When SiC (4H, P63mc) is measured, the defect level below the conduction band is 47 meV (single crystal, for N, donor, hexagonal site, Nd 1.2e17 cm-3, photoconductivity onset). HSE predicts that nitrogen at the carbon position in 4H-silicon carbide (No. 186) (site 2b at 1/3 2/3 0.44) (remark: further charges may be stable) has a trap depth Ec − Et (+1/0) of 0.05 eV.